Simulation summary

Calculations on Hf<sub>3</sub>Ti<sub>2</sub>TaN<sub>6</sub> (#160) with r²SCAN yield a volume of 10.8 Å³ per atom. Calculations on LiCa<sub>3</sub>La<sub>3</sub>Mg<sub>6</sub>Au<sub>8</sub>Te<sub>6</sub> (#129) with r²SCAN yield a magnetic moment of 0.00 μ_B/atom. With HSE06, we obtain for CsCuGeSe<sub>3</sub> (#17) a computed E<sub>g</sub>^dir of 1.53 eV, a crystallographic density D<sub>x</sub> of 5.14 g/cm3 and an energy relative to competing phases of 74 meV per atom. Calculations on Nb<sub>6</sub>AlSn (#200) with PBEsol yield a magnetic moment of 0.00 μ_B/atom. Calculations on Ti<sub>2</sub>NbCN<sub>2</sub> (#164) with r²SCAN yield a crystallographic density D<sub>x</sub> of 6.28 g/cm3, an energy relative to competing phases of 22 meV per atom, an E<sub>coh</sub> of 6.99 eV atom⁻¹ and a Fermi-level density of states of 0.31 per eV per atom. Calculations on orthorhombic Cu<sub>3</sub>Ge with r²SCAN yield a shear modulus G of 52 GPa and a Young's modulus (Y) of 139 GPa. Calculations on SrGa2O4 (Pmmn) with PBE0 yield a formation energy of -2.27 eV atom⁻¹. Calculations on Sr<sub>4</sub>PtAs<sub>2</sub> (#122) with r²SCAN yield a shear modulus G of 23 GPa and a Young's modulus (Y) of 58 GPa. As measured, AlF3 (R-3c) has a density of 3.07 g/cm³ (288 to 298 K) and a cohesive energy of 5.35 eV per atom (heats of formation). Calculations on eta-AlF<sub>3</sub> with r²SCAN yield a crystallographic density D<sub>x</sub> of 2.49 g/cm3, an energy relative to competing phases of 20 meV per atom and an E<sub>coh</sub> of 5.41 eV atom⁻¹. With HSE06, we obtain for CuScTe2 (P3m1) a computed E<sub>g</sub>^dir of 1.50 eV. With r²SCAN, we obtain for GeSi<sub>15</sub>C<sub>16</sub> (#217) (temperature: 300) a four-phonon scattering rate of heat-carrying phonons normalized to their total rate at room temperature (Boltzmann equation, r2SCAN functional) of 1.1 %. With r²SCAN, we obtain for the (110) facet of TbPoF (#198) (remark: 4f levels left out) an ionization energy of 5.49 eV. Calculations on the (01-18) facet of Ag<sub>2</sub>Sn<sub>2</sub>Te<sub>3</sub> (#166) with r²SCAN+rVV10 yield a surface energy γ of 0.37 J m-2. With r²SCAN, we obtain for the (023) surface of Hf3NiO (Cmcm) (no spin) a surface energy γ of 2.05 J m-2. With r²SCAN, we obtain for Pb<sub>5</sub>Te<sub>4</sub>I (#87) a volume of 36.0 Å³ per atom. Calculations on YRu<sub>2</sub>Sb (#225) with r²SCAN yield a volume of 17.5 Å³ per atom. With HSE06, we obtain for CuAl<sub>3</sub>Sb<sub>2</sub>Te<sub>2</sub> (#26) a computed band-gap energy of 1.66 eV. Calculations on calcite-type AlBO<sub>3</sub> with G₀W₀@r²SCAN yield a bandgap calculated with G0W0 of 9.44 eV. Calculations on cubic perovskite LaGaO<sub>3</sub> with r²SCAN yield a magnetic moment of 0.00 μ_B/atom. With r²SCAN+rVV10, we obtain for the (001) facet of Al<sub>4</sub>GeSe<sub>3</sub>S (#1) a surface energy γ of 0.79 J m-2. Calculations on the (001) facet of NaSb<sub>5</sub>Te<sub>8</sub> (#10) with r²SCAN+rVV10 yield a surface energy γ of 0.16 J m-2. Calculations on Y<sub>3</sub>NbO<sub>7</sub> (#20) with HSE06 yield a computed E<sub>g</sub>^dir of 4.74 eV, a crystallographic density D<sub>x</sub> of 5.38 g/cm3 and an energy relative to competing phases of 5 meV per atom. With PBEsol, we obtain for NaLa3RuO6 (R-3c) a magnetic moment of 0.00 μ_B/atom. Calculations on Ba<sub>2</sub>CdTaO<sub>6</sub> (#225) with r²SCAN, from the Fermi surface yield a direction-averaged plasma frequency of 2.93 eV.